Computed values

DFT (r2SCAN) predicts that the (212) face of Ca1 Cu1 Mg3 (Pnma) has a WF of 3.50 eV.
DFT-PBEsol gives the (110) face of S1 Sc2 (P4/nmm) a WF of 3.17 eV.
DFT (r2SCAN) gives the (301) face of Mg1 Ni2 P1 (Pnma) (spin-restricted) a WF of 4.39 eV.
DFT (r2SCAN) gives the (112) face of Ga4 La3 Zn4 (Immm) a WF of 3.60 eV.
DFT (r2SCAN) predicts that the (101) surface of YNiGa (Pnma) (no spin) has a WF of 2.98 eV.
DFT (r2SCAN) gives the (110) surface of LaRuSi3 (I4mm) a WF of 4.19 eV.
DFT (r2SCAN) predicts that the (111) face of Ba1 Ge6 (Cmcm) has a WF of 3.46 eV.
DFT (r2SCAN) predicts that the (110) face of ordered RhIn0.75Ga0.25 (P4/mmm) has a WF of 4.59 eV.